compound	case	functional	result
aqueous [WF5(OH)]⁻	octahedral, doublet	B3LYP-D4/C-PCM with no outer waters	O-H bond length of the most positive H 0.974 Å; zero-point energy 59.8 kJ/mol; coordination number of W 6
aqueous [GeF(H2O)2]⁺	trigonal pyramidal, singlet	B3LYP-D4/C-PCM with no outer waters	O-H bond length of the most positive H 0.976 Å; zero-point energy 134.0 kJ/mol; coordination number of Ge 3
[Au(C3H2O4)(OH)]2- (solvent: water)	linear, singlet, ligand bound by 1 carboxyl O; ligand, in any protonation state: malonate	B3LYP-D4/C-PCM with no outer waters	O-H bond length of the most positive H 0.969 Å; zero-point energy 172.0 kJ/mol; coordination number of Au 2
[TiO(C2H6O2)(H2O)3]²⁺ in aqueous solution	distorted octahedral, singlet, ligand bound by 2 alcohol OH, protonated at coordinated alcohol O ×2; ligand, in any protonation state: ethylene glycol	B3LYP-D4/C-PCM with no outer waters	O-H bond length of the most positive H 0.972 Å; zero-point energy 431.2 kJ/mol; coordination number of Ti 6
[TiCl(OH)3(H2O)2]⁻(aq)	distorted octahedral, S = 1/2	B3LYP-D4/C-PCM with no outer waters	O-H bond length of the most positive H 0.971 Å; zero-point energy 227.2 kJ/mol; coordination number of Ti 6
[Ca(SO4)(OH)(H2O)5]⁻(aq)	distorted pentagonal bipyramidal, singlet, ligand bound by 1 sulfuryl O; ligand, in any protonation state: sulfate	B3LYP-D4/C-PCM with no outer waters	O-H bond length of the most positive H 0.970 Å; zero-point energy 390.4 kJ/mol; coordination number of Ca 7
aqueous [MoO2(C2HO4)(C2H2O4)(C2O4)]⁻	distorted octahedral, singlet, ligand bound by 4 carboxyl O, protonated at carboxyl O ×3; ligand, in any protonation state: oxalate	B3LYP-D4/C-PCM with no outer waters	O-H bond length of the most positive H 0.978 Å; zero-point energy 316.9 kJ/mol; coordination number of Mo 6
Ca(C3H3O4)(H2O)6⁺ (aq)	dodecahedral, singlet, ligand bound by 2 carboxyl O, protonated at carboxyl O; ligand, in any protonation state: malonate	B3LYP-D4/C-PCM with no outer waters	O-H bond length of the most positive H 0.969 Å; zero-point energy 540.6 kJ/mol; coordination number of Ca 8